Simulation summary

Task: estimate the r²SCAN result for MgLaNi4 [F-43m] (-3% biaxial strain in the (001) plane).
Answer: atomic volume 14.4 Å³ per atom

Task: estimate the PET-OMat-S (machine-learned potential) result for KCO2H [Cmcm] ((100) in-plane biaxial strain of -1%).
Answer: strain energy per atom 0.335 meV/atom and avg. in-plane stress (+ = tension) -0.375 GPa

Task: estimate the TM result for Sr3Ga3Ge2TaO14 [P321] ((0001) in-plane biaxial strain of +3%).
Answer: m_e* 0.39 mₑ

Q: What does r²SCAN+D3(BJ) give for C38H52N2O2 [P-1]?
A: The m_e* is 1.88 mₑ.

Q: What does HSE12+SOC give for Y2TaMoCSi2 [Cm]?
A: The calculated electronic band gap is 0.00 eV.

Q: What does GGA-PBEsol give for TiMo3N4 [P2/m] ((001) in-plane biaxial strain of +4.5%)?
A: The D(E) averaged from about 0.2 eV below to about 0.2 eV above E_F is 0.489 states/eV per atom, the strain energy per atom is 75.91 meV/atom and the avg. in-plane stress (+ = tension) is 25.75 GPa.

Task: estimate the PET-MAD-S 1.6+D3(BJ) (machine-learned potential) result for LiClF6 [R-3] (remark: without LO-TO splitting).
Answer: maximum zone-center phonon frequency (no LO-TO splitting) 663 cm^-1

Q: What does mBEEF give for Ti5Ga2N3 [R-3m] (pressure: 6 GPa)?
A: The D(E) averaged from about 0.2 eV below to about 0.2 eV above E_F is 0.485 states/eV per atom.